hybrid DFT (HSE06) gives AgCuIn2Te4 in I-42m a computed energy band gap of 0.68 eV.
DFT (r2SCAN) predicts that a (100) slab of tetragonal HfGeO4 (hafnium germanate) in I41/amd, tetragonal (thickness t = 10.0 Å) has a computed energy band gap of 3.96 eV.
hybrid DFT (HSE06) gives the (110) surface of PdCuZnAl in P4mm (12.9 Å film) a computed energy band gap of 0.00 eV.
hybrid DFT (HSE06) gives a (110) slab of orthorhombic NaO (disodium peroxide) in Cmce, orthorhombic (thickness t = 10.7 Å) a computed energy band gap of 3.19 eV.
hybrid DFT (HSE06) predicts that tetragonal Al2Ru3TaTi4 in P4mm, tetragonal has a computed energy band gap of 0.00 eV.
rVV10 gives the (110) tetragonal Pt2Nb surface in I4/mmm, tetragonal (thickness t = 11.9 Å) a computed energy band gap of 0.00 eV.
hybrid DFT (HSE06) predicts that a (10-10)-oriented slab of Al3CoLa3Si2 (thickness t ≈ 12 Å (ordered-cell indices), Y substitution at the outermost La sites) has a computed energy band gap of 0.00 eV.
BEEF-vdW predicts that the (100) orthorhombic FeLaSi2 surface in Cmcm, orthorhombic (thickness t = 6.2 Å) has a computed energy band gap of 0.00 eV.